First-principles data

Pd6SnPb [Fm-3m], (1+1) SL
functional: vdW-DF3-opt2
remark: doubtful: the k-mesh, or the interpolation on it, may be too coarse
density of states within about 0.4 eV of the Fermi level: 0.449 states/eV per atom

CoPdGe2 [Pmc21], (1+1) SL
functional: LDA
density of states within about 0.4 eV of the Fermi level: 0.387 states/eV per atom

lautite (CuAsS) [Pnma]
functional: LDA
density of states within about 0.4 eV of the Fermi level: 0.100 states/eV per atom

Nb4Ru2Co3Pt3 [R-3m], (2+2) SL
functional: TASK
density of states within about 0.4 eV of the Fermi level: 0.958 states/eV per atom
spin polarisation near the Fermi level: -12.09 %
largest spin moment on one atom: 1.900 μB

Ag2CuNiIn4 [P-6m2], (2+2) SL
functional: r2SCAN
density of states within about 0.4 eV of the Fermi level: 0.404 states/eV per atom

CaMgLa2Ga8 [P-4m2], (1+1) SL
functional: HSE12
density of states within about 0.4 eV of the Fermi level: 0.427 states/eV per atom

MnFeW2P4 [P-6m2], (2+2) SL
functional: r2SCAN
density of states within about 0.4 eV of the Fermi level: 0.447 states/eV per atom
spin polarisation near the Fermi level: -37.49 %
largest spin moment on one atom: 2.589 μB

3R-TaS2
functional: HSE06+D3(BJ)
density of states within about 0.4 eV of the Fermi level: 0.517 states/eV per atom

Co2Zn2SnGe [Cm], 2 + 2 superlattice
functional: rMS-RPBEl
density of states within about 0.4 eV of the Fermi level: 0.578 states/eV per atom

Ir4In3Pb3 [P2/m], (1+1) SL
functional: optB88-vdW
density of states within about 0.4 eV of the Fermi level: 0.512 states/eV per atom

IrNi4 [I4/m]
functional: MS-B86bl
density of states within about 0.4 eV of the Fermi level: 1.366 states/eV per atom
spin polarisation near the Fermi level: -18.12 %
largest spin moment on one atom: 0.578 μB

YNi2SiGe [Pma2], (2+2) SL
functional: r2SCAN
density of states within about 0.4 eV of the Fermi level: 0.497 states/eV per atom

TaZrInGa [P4mm]
functional: rMS-RPBEl
density of states within about 0.4 eV of the Fermi level: 0.477 states/eV per atom

CaIrPtSiGe [P21/m], (2+2) SL
functional: HSE06
density of states within about 0.4 eV of the Fermi level: 0.271 states/eV per atom

Fe3Ni3C2 [P321], (1+1) SL
functional: PBEsol
density of states within about 0.4 eV of the Fermi level: 0.965 states/eV per atom
spin polarisation near the Fermi level: -35.96 %
largest spin moment on one atom: 1.774 μB

Co4NiAg [Amm2]
functional: rMS-RPBEl
density of states within about 0.4 eV of the Fermi level: 0.718 states/eV per atom
spin polarisation near the Fermi level: -59.81 %
largest spin moment on one atom: 1.873 μB

Mg2YLuAu4Zn4 [P2/c], 2 + 2 superlattice
functional: vdW-DF-cx
density of states within about 0.4 eV of the Fermi level: 0.438 states/eV per atom

CaHfSb2 [R-3m]
functional: PBEsol
density of states within about 0.4 eV of the Fermi level: 0.261 states/eV per atom

RuBC [Pmm2], 1 + 1 superlattice
functional: TM
density of states within about 0.4 eV of the Fermi level: 0.662 states/eV per atom

NbMnNi2 [I4/mmm]
functional: WC
density of states within about 0.4 eV of the Fermi level: 0.820 states/eV per atom
spin polarisation near the Fermi level: -28.93 %
largest spin moment on one atom: 2.347 μB

PdGa [Pm-3m]
functional: MS2
density of states within about 0.4 eV of the Fermi level: 0.351 states/eV per atom

Ga2B2P3Sb [P3m1]
functional: revTPSS
density of states within about 0.4 eV of the Fermi level: 0.203 states/eV per atom

HfRh2P2 [P-3m1]
functional: vdW-DF
density of states within about 0.4 eV of the Fermi level: 0.503 states/eV per atom

Ni3HgAl2 [P4/mmm]
functional: LDA
density of states within about 0.4 eV of the Fermi level: 0.475 states/eV per atom

BaPtSnGe2 [I4mm]
functional: rMGGAC
density of states within about 0.4 eV of the Fermi level: 0.348 states/eV per atom

TaSeS [R3m], (2+2) SL
functional: r²SCAN+rVV10
density of states within about 0.4 eV of the Fermi level: 0.477 states/eV per atom

TiTa [Pmmn]
functional: HISS
density of states within about 0.4 eV of the Fermi level: 0.890 states/eV per atom

MnFeIr4Co2 [Pmmm], 1 + 1 superlattice
functional: HISS
density of states within about 0.4 eV of the Fermi level: 0.512 states/eV per atom
spin polarisation near the Fermi level: 23.87 %
largest spin moment on one atom: 3.799 μB

MnFeNi4GaSi [P4mm], (2+2) SL
functional: HSE06
density of states within about 0.4 eV of the Fermi level: 0.184 states/eV per atom
spin polarisation near the Fermi level: 28.53 %
largest spin moment on one atom: 3.897 μB

Sc2ZnSe [Cmcm]
functional: r2SCAN
density of states within about 0.4 eV of the Fermi level: 0.636 states/eV per atom

Mg4Ag6InHg [P2/m], (1+1) SL
functional: r2SCAN
density of states within about 0.4 eV of the Fermi level: 0.234 states/eV per atom

PdAu2Se [Cmcm]
functional: PBEsol
density of states within about 0.4 eV of the Fermi level: 0.367 states/eV per atom